Relaxed structures from a DFT study of P on As's site at the Ga core of the 90° Shockley partial in GaAs (F-43m)

They can include metastable forms and reference structures, such as a clean host or a free molecule. Learned potentials proposed many of the starting structures, and made any amorphous part.

The defect in the dipole's cell (As287Ga288P, charge +3, net moment 1 μB), relaxed in r2SCAN:
576
Lattice="19.6274 -19.6999 0.0151 21.968 19.6999 -0.0305 0 0 16.0337" pbc="T T T"
As 20.437 -16.824 0.016
Ga 22.722 -15.986 0.02
As 15.68 -13.538 0.015
As 22.616 -13.534 0.014
Ga 17.999 -12.716 0.014
Ga 24.894 -12.678 0.006
As 10.978 -10.263 0.025
As 17.968 -10.255 0.005
Ga 20.285 -9.437 0.004
As 27.196 -6.973 -0.002
Ga 29.504 -6.193 0.014
Ga 8.598 -6.125 0.021
As 8.511 -3.654 0.025
As 29.563 -3.738 0.007
Ga 3.813 -2.867 0.025
Ga 1.111 0.419 0.032
As 35.448 2.822 0.006
Ga 37.759 3.705 -0.007
As 30.598 6.101 0.03
As 16.697 6.186 -0.004
As 23.579 6.168 -0.009
Ga 32.937 6.946 0.002
Ga 19 6.995 -0.01
Ga 25.913 6.979 -0.001
As 12.131 9.43 -0.014
As 19.02 9.439 -0.002
As 25.947 9.44 -0.002
Ga 14.43 10.219 0.022
Ga 21.321 10.267 -0.009
Ga 28.274 10.258 0.012
As 21.283 12.721 -0.01
As 28.25 12.727 -0.001
Ga 16.692 13.47 -0.011
Ga 23.586 13.543 -0.01
As 23.479 15.999 -0.016
Ga 18.856 16.8 -0.018
As 3.46 -0.416 0.099
Ga 7.924 0.448 0.108
Ga 30.586 3.616 0.083
As 14.406 12.653 0.065
Ga 31.875 -3.013 0.213
Ga 13.926 0.632 0.169
As 32.434 -0.625 0.725
Ga 11.547 0.651 1.453
As 34.728 -0.617 1.742
As 12.231 -3.594 1.871
As 28.785 -0.472 1.941
Ga 24.335 0.433 1.915
As 10.947 2.98 1.925
Ga 8.683 7.041 1.95
As 16.988 -16.819 2.017
Ga 19.291 -15.985 2.022
As 19.169 -13.534 2.017
As 26.037 -13.495 1.999
Ga 14.47 -12.756 2.02
Ga 21.469 -12.711 2.017
As 14.465 -10.273 2.013
As 21.436 -10.257 2.007
As 28.298 -10.235 1.99
Ga 16.8 -9.45 2.011
Ga 30.608 -9.491 1.998
Ga 9.813 -9.406 2.032
Ga 23.735 -9.43 2.006
As 30.604 -7.069 2.005
As 16.843 -6.98 2.005
As 23.765 -6.978 1.999
As 9.823 -6.91 2.02
Ga 19.178 -6.165 2.001
Ga 26.068 -6.163 1.998
Ga 12.171 -6.086 1.952
As 5.031 -3.67 2.035
As 19.307 -3.702 1.995
As 26.161 -3.708 1.99
Ga 35.109 -3.035 2.008
Ga 14.657 -2.851 1.958
Ga 21.647 -2.861 1.987
Ga 28.468 -2.929 2.007
As 15.156 -0.418 1.999
As 21.98 -0.413 1.953
Ga 17.475 0.435 1.969
Ga 39.286 0.431 1.981
As 4.231 2.875 2.012
As 17.705 2.879 1.983
As 24.632 2.878 1.977
Ga 34.157 3.567 2.01
Ga 20.022 3.711 1.985
Ga 27.009 3.673 1.992
Ga 6.472 3.77 1.974
Ga 13.198 3.852 1.977
As 27.085 6.141 1.997
As 34.099 6.067 1.998
As 20.125 6.161 1.993
As 13.264 6.259 1.997
Ga 29.435 6.938 2.041
Ga 15.574 7.001 2.002
Ga 22.438 6.995 1.995
As 15.581 9.43 2.02
As 29.459 9.427 2.016
As 22.472 9.45 1.997
Ga 17.874 10.249 2.003
Ga 24.789 10.273 2
As 17.836 12.693 2.004
As 24.764 12.734 1.997
Ga 20.122 13.528 1.996
Ga 27.081 13.566 2.006
As 20.013 15.98 1.986
Ga 22.293 16.818 1.987
As 21.981 19.276 2.003
Ga 32.891 -6.295 2.112
Ga 7.347 -2.799 2.071
Ga 4.649 0.432 2.085
As 31.707 2.771 2.137
As 32.856 -3.868 2.238
As 7.046 -0.342 2.229
Ga 31.032 0.397 2.45
As 11.791 -0.383 3.707
Ga 11.166 -2.791 3.926
As 38.085 -0.43 3.921
Ga 27.642 0.409 3.896
Ga 35.698 0.414 3.881
As 14.294 2.896 3.945
Ga 9.814 3.857 3.95
As 9.832 6.272 3.946
As 20.443 -16.824 4.029
Ga 22.726 -15.988 4.034
As 15.676 -13.548 4.02
As 22.614 -13.54 4.022
Ga 17.997 -12.724 4.019
Ga 24.897 -12.71 4.016
As 10.978 -10.27 4.03
As 17.97 -10.264 4.013
As 24.86 -10.267 4.01
Ga 27.15 -9.461 3.998
Ga 13.302 -9.409 4.009
Ga 20.287 -9.443 4.011
As 20.325 -6.985 4.003
As 27.153 -7.032 4.002
As 13.323 -6.915 3.988
Ga 29.464 -6.327 4.009
Ga 22.639 -6.155 4.002
Ga 15.681 -6.143 4.002
Ga 8.671 -6.024 4.032
As 29.458 -3.914 3.996
As 36.242 -3.766 4.031
As 15.784 -3.671 3.994
As 22.757 -3.698 3.992
As 8.695 -3.508 4.038
Ga 3.797 -2.875 4.03
Ga 18.168 -2.871 3.994
Ga 25.072 -2.869 3.991
As 18.54 -0.423 3.988
As 25.34 -0.417 3.962
Ga 1.151 0.424 4.018
Ga 14.071 0.447 3.983
Ga 20.892 0.43 3.978
As 28.145 2.83 4.019
As 21.145 2.878 3.988
As 35.42 2.855 3.998
As 7.558 3.002 4.009
Ga 16.594 3.712 3.983
Ga 23.486 3.712 3.985
Ga 37.76 3.695 3.984
As 16.683 6.156 4.002
As 23.592 6.17 3.994
Ga 32.938 6.934 4.01
Ga 12.125 7.045 3.995
Ga 18.988 6.977 3.996
Ga 25.926 6.99 3.999
As 19.014 9.423 4.002
As 12.126 9.463 4.006
As 25.968 9.459 4
Ga 14.439 10.207 4.032
Ga 21.314 10.259 4.002
Ga 28.3 10.294 4.012
As 21.278 12.712 4
As 28.306 12.781 4.004
Ga 16.692 13.486 4.016
Ga 23.58 13.537 3.999
As 23.468 15.991 3.994
Ga 18.858 16.819 3.983
As 3.486 -0.417 4.057
Ga 30.569 3.609 4.132
As 30.593 6.095 4.073
As 14.424 12.631 4.076
Ga 31.668 -3.041 4.241
Ga 8.052 0.618 4.314
As 31.151 -0.637 4.769
Ga 10.316 0.689 5.306
As 28.846 -0.62 5.756
As 34.781 -0.481 5.928
Ga 39.258 0.42 5.935
As 10.92 2.984 5.918
Ga 13.195 3.767 5.911
As 16.967 -16.826 6.024
Ga 19.278 -15.996 6.032
As 19.16 -13.542 6.028
As 26.038 -13.492 6.035
Ga 14.507 -12.713 6.023
Ga 21.463 -12.721 6.027
As 21.428 -10.266 6.019
As 14.483 -10.244 6.01
As 28.301 -10.237 6.003
Ga 30.605 -9.471 6.029
Ga 9.815 -9.409 6.034
Ga 16.813 -9.436 6.014
Ga 23.728 -9.443 6.014
As 16.851 -6.972 6.002
As 23.753 -6.993 6.01
As 30.603 -7.046 6.036
As 9.826 -6.911 6.033
Ga 19.185 -6.16 6.005
Ga 26.055 -6.194 6.007
Ga 12.17 -6.082 6.011
As 5.014 -3.697 6.026
As 19.313 -3.7 5.994
As 26.123 -3.75 6.004
As 12.224 -3.583 6.015
Ga 28.424 -3.024 5.982
Ga 14.644 -2.884 6.03
Ga 21.652 -2.862 5.997
Ga 35.082 -2.944 6.017
Ga 7.322 -2.827 6.03
As 15.083 -0.431 6.005
As 21.968 -0.413 5.996
Ga 17.457 0.43 5.998
Ga 24.297 0.445 5.985
As 4.233 2.883 6.031
As 17.693 2.877 5.994
As 24.612 2.887 5.999
Ga 20.023 3.706 5.995
Ga 26.974 3.701 5.996
Ga 34.237 3.685 6.039
Ga 6.481 3.775 6.039
As 34.153 6.147 6.013
As 13.253 6.197 5.983
As 20.122 6.158 6.001
As 27.073 6.161 6.011
Ga 8.69 7.034 5.968
Ga 15.556 6.981 6.002
Ga 22.439 6.986 5.999
Ga 29.419 6.968 6.049
As 15.575 9.414 6.033
As 22.471 9.441 6.004
As 29.454 9.447 6.024
Ga 17.873 10.23 6.006
Ga 24.788 10.262 6.005
As 17.843 12.672 6.008
As 24.758 12.721 6.002
Ga 20.122 13.533 6.002
Ga 27.074 13.546 6.003
As 20.014 15.989 5.992
Ga 22.296 16.827 5.996
As 21.989 19.286 5.979
Ga 32.899 -6.285 6.09
Ga 4.514 0.43 6.1
As 32.868 -3.854 6.17
As 6.823 -0.404 6.157
As 31.908 2.822 6.151
Ga 32.553 0.441 6.458
As 10.45 -0.337 7.702
As 25.497 -0.416 7.927
Ga 27.896 0.421 7.89
Ga 35.936 0.388 7.884
Ga 9.821 3.83 7.919
As 20.444 -16.823 8.041
Ga 22.731 -15.986 8.049
As 15.68 -13.537 8.031
As 22.619 -13.534 8.033
Ga 17.999 -12.715 8.032
Ga 24.897 -12.679 8.032
As 10.978 -10.263 8.041
As 17.967 -10.254 8.024
As 24.876 -10.236 8.022
Ga 13.311 -9.436 8.018
Ga 20.285 -9.437 8.022
Ga 27.171 -9.42 8.006
As 13.35 -6.957 7.996
As 20.322 -6.976 8.015
As 27.197 -6.977 8.013
Ga 15.7 -6.17 8.013
Ga 22.639 -6.151 8.013
Ga 29.503 -6.193 8.032
Ga 8.607 -6.115 8.04
As 36.232 -3.793 8.005
As 15.832 -3.705 8.005
As 22.76 -3.69 8.006
As 29.562 -3.738 8.025
As 8.531 -3.642 8.047
Ga 3.818 -2.866 8.041
Ga 18.195 -2.881 8.004
Ga 25.081 -2.857 8.002
Ga 10.855 -2.793 7.957
As 18.532 -0.432 8
As 38.236 -0.438 7.972
Ga 1.116 0.42 8.05
Ga 20.862 0.429 7.993
Ga 14.408 0.661 8.012
As 35.447 2.823 8.022
As 7.613 2.9 8.038
As 21.137 2.876 8.001
As 28.181 2.859 7.977
As 14.273 3.036 7.987
Ga 23.475 3.717 8.002
Ga 37.759 3.706 8.009
Ga 16.63 3.755 8
As 30.598 6.101 8.047
As 9.827 6.247 7.971
As 16.689 6.185 8.01
As 23.581 6.17 8.009
Ga 32.937 6.946 8.018
Ga 12.128 7 7.988
Ga 18.999 6.991 8.007
Ga 25.915 6.982 8.016
As 12.132 9.422 8.003
As 19.017 9.435 8.015
As 25.95 9.443 8.015
Ga 14.43 10.216 8.039
Ga 21.319 10.265 8.008
Ga 28.278 10.263 8.029
As 21.283 12.72 8.007
As 28.258 12.734 8.016
Ga 16.691 13.467 8.005
Ga 23.587 13.544 8.007
As 23.483 15.999 8
Ga 18.855 16.799 7.999
As 3.468 -0.414 8.117
Ga 8.003 0.447 8.111
Ga 30.586 3.616 8.1
As 14.405 12.65 8.082
Ga 31.875 -3.013 8.23
As 32.434 -0.625 8.741
As 34.727 -0.618 9.759
Ga 11.049 0.676 9.787
As 12.222 -3.612 9.902
Ga 24.329 0.433 9.94
As 16.986 -16.819 10.033
Ga 19.288 -15.985 10.04
As 19.169 -13.534 10.034
As 26.041 -13.509 10.025
Ga 14.47 -12.756 10.036
Ga 21.47 -12.711 10.034
As 14.465 -10.273 10.029
As 21.436 -10.257 10.024
As 28.298 -10.234 10.007
Ga 30.609 -9.495 10.015
Ga 9.812 -9.412 10.049
Ga 16.798 -9.448 10.031
Ga 23.734 -9.428 10.024
As 30.605 -7.072 10.021
As 16.841 -6.977 10.03
As 23.766 -6.977 10.016
As 9.82 -6.916 10.039
Ga 19.177 -6.163 10.021
Ga 26.069 -6.165 10.013
Ga 12.167 -6.103 9.975
As 19.305 -3.699 10.02
As 26.162 -3.71 10.007
Ga 35.109 -3.036 10.024
Ga 14.639 -2.883 9.975
Ga 21.645 -2.861 10.008
Ga 28.468 -2.928 10.024
As 28.787 -0.473 9.958
As 15.078 -0.427 10.036
As 21.971 -0.412 9.987
Ga 17.449 0.429 9.997
Ga 39.283 0.43 9.996
As 4.254 2.879 10.041
As 17.691 2.875 10.004
As 24.631 2.877 9.996
As 10.871 3.058 9.982
Ga 34.156 3.567 10.026
Ga 20.017 3.708 10.002
Ga 27.008 3.672 10.009
Ga 13.185 3.8 10.041
As 27.084 6.14 10.014
As 34.099 6.067 10.014
As 13.248 6.22 10.01
As 20.12 6.159 10.011
Ga 8.678 7.044 9.972
Ga 15.56 6.983 10.022
Ga 22.436 6.994 10.012
As 15.572 9.416 10.037
As 22.472 9.45 10.014
As 29.458 9.425 10.033
Ga 17.867 10.24 10.02
Ga 24.79 10.275 10.017
As 17.832 12.686 10.021
As 24.768 12.738 10.014
Ga 20.119 13.523 10.013
Ga 27.086 13.572 10.021
As 20.011 15.976 10.002
Ga 22.291 16.816 10.002
As 21.977 19.273 10.015
Ga 32.891 -6.297 10.129
As 5.04 -3.661 10.052
Ga 7.356 -2.783 10.09
Ga 4.666 0.437 10.096
Ga 6.508 3.752 10.065
Ga 29.434 6.937 10.058
As 7.079 -0.314 10.238
As 31.707 2.771 10.153
As 32.856 -3.869 10.255
Ga 31.033 0.397 10.467
As 11.735 -0.422 11.831
As 38.084 -0.432 11.936
Ga 27.644 0.408 11.913
Ga 35.697 0.413 11.897
As 20.441 -16.825 12.043
As 15.675 -13.548 12.036
As 22.615 -13.541 12.038
Ga 17.996 -12.724 12.035
Ga 24.899 -12.707 12.034
As 10.978 -10.273 12.047
As 17.969 -10.264 12.03
As 24.859 -10.266 12.026
Ga 27.149 -9.461 12.016
Ga 13.303 -9.413 12.027
Ga 20.286 -9.443 12.028
As 20.325 -6.985 12.021
As 27.154 -7.032 12.018
As 13.323 -6.922 12.008
Ga 29.465 -6.327 12.024
Ga 22.638 -6.154 12.019
Ga 15.676 -6.131 12.026
As 29.459 -3.914 12.012
As 36.241 -3.769 12.047
As 15.769 -3.652 12.026
As 22.757 -3.698 12.01
Ga 3.794 -2.874 12.044
Ga 18.154 -2.864 12.013
Ga 25.073 -2.871 12.007
Ga 11.133 -2.846 11.961
As 18.474 -0.414 12.037
As 25.342 -0.419 11.98
Ga 1.147 0.424 12.026
Ga 20.849 0.428 12.002
As 28.145 2.83 12.036
As 14.283 2.899 12.002
As 21.137 2.875 12.004
As 35.418 2.854 12.014
P 7.558 3.019 12.044
Ga 16.593 3.711 12.012
Ga 23.48 3.708 12.001
Ga 37.756 3.694 11.999
Ga 9.733 3.875 12.033
As 16.676 6.154 12.022
As 23.588 6.167 12.011
As 9.813 6.283 11.98
Ga 32.938 6.932 12.027
Ga 12.119 7.026 12.015
Ga 18.984 6.974 12.015
Ga 25.923 6.987 12.015
As 12.123 9.448 12.019
As 19.011 9.421 12.019
As 25.965 9.456 12.017
Ga 14.434 10.2 12.05
Ga 21.312 10.257 12.019
Ga 28.297 10.289 12.029
As 21.277 12.711 12.016
As 28.299 12.776 12.021
Ga 16.69 13.483 12.033
Ga 23.579 13.536 12.015
As 23.467 15.99 12.008
Ga 18.856 16.817 11.999
Ga 22.724 -15.989 12.05
Ga 8.663 -6.039 12.052
As 8.676 -3.524 12.061
As 3.482 -0.417 12.057
Ga 14.022 0.464 12.052
Ga 30.57 3.608 12.149
As 30.593 6.094 12.09
As 14.422 12.625 12.092
Ga 31.669 -3.041 12.257
Ga 8.039 0.702 12.334
As 31.153 -0.637 12.785
Ga 10.262 0.664 13.423
As 28.848 -0.621 13.772
As 34.783 -0.481 13.945
Ga 39.258 0.419 13.95
As 10.91 2.973 13.944
As 16.962 -16.828 14.038
Ga 19.272 -15.997 14.045
As 19.159 -13.543 14.042
As 26.038 -13.502 14.046
Ga 14.508 -12.714 14.041
Ga 21.462 -12.721 14.041
As 21.428 -10.267 14.034
As 14.484 -10.245 14.028
As 28.298 -10.229 14.026
Ga 30.605 -9.473 14.043
Ga 16.812 -9.434 14.03
Ga 23.726 -9.44 14.029
As 16.851 -6.969 14.018
As 23.753 -6.991 14.025
Ga 19.184 -6.158 14.02
Ga 26.055 -6.194 14.024
Ga 12.169 -6.094 14.032
As 26.124 -3.75 14.02
As 5.006 -3.695 14.042
As 19.308 -3.698 14.008
As 12.224 -3.599 14.036
Ga 28.425 -3.024 13.998
Ga 21.647 -2.863 14.012
Ga 35.083 -2.944 14.034
Ga 7.308 -2.813 14.047
As 21.959 -0.414 14.004
Ga 24.291 0.443 13.996
As 4.238 2.884 14.04
As 17.687 2.868 14.015
As 24.61 2.885 14.014
Ga 20.015 3.7 14.011
Ga 26.972 3.699 14.012
Ga 6.499 3.759 14.006
Ga 13.191 3.772 13.987
As 34.153 6.146 14.031
As 13.249 6.199 14.006
As 20.118 6.154 14.018
As 27.072 6.159 14.027
Ga 8.682 7.045 14.003
Ga 15.554 6.98 14.028
Ga 22.436 6.984 14.016
As 22.469 9.44 14.02
As 29.452 9.443 14.041
Ga 17.871 10.23 14.024
Ga 24.786 10.26 14.021
As 17.843 12.672 14.025
As 24.755 12.72 14.018
Ga 20.122 13.533 14.018
Ga 27.071 13.545 14.021
As 20.013 15.989 14.008
Ga 22.295 16.826 14.011
As 21.99 19.285 13.991
Ga 9.813 -9.414 14.051
As 30.603 -7.047 14.05
As 9.823 -6.919 14.052
Ga 32.9 -6.285 14.106
Ga 14.628 -2.822 14.056
As 6.792 -0.387 14.147
Ga 4.487 0.43 14.106
Ga 17.337 0.429 14.053
Ga 34.237 3.684 14.056
Ga 29.418 6.965 14.066
As 15.574 9.414 14.051
As 32.869 -3.854 14.186
As 14.932 -0.361 14.151
As 31.908 2.822 14.168
Ga 32.555 0.441 14.476
As 10.261 -0.389 15.711
As 25.498 -0.416 15.937
Ga 27.897 0.421 15.904
Ga 35.939 0.388 15.901
As 24.874 -10.235 16.033
Ga 13.311 -9.437 16.037
Ga 27.169 -9.414 16.027
As 13.352 -6.959 16.015
As 20.323 -6.977 16.029
Ga 15.699 -6.16 16.026
Ga 22.639 -6.151 16.029
As 36.233 -3.791 16.021
As 15.825 -3.696 16.013
As 22.76 -3.69 16.019
Ga 18.186 -2.878 16.018
Ga 25.081 -2.857 16.017
Ga 10.834 -2.811 15.952
As 18.523 -0.43 15.999
As 38.239 -0.436 15.99
Ga 20.853 0.429 15.997
As 7.616 2.905 16.022
As 21.137 2.875 16.016
As 28.18 2.859 15.993
As 14.309 3.022 16.014
Ga 23.474 3.716 16.017
Ga 9.847 3.814 15.965
Ga 16.628 3.754 16.015
As 9.83 6.236 15.99
Ga 12.126 7.009 16.011
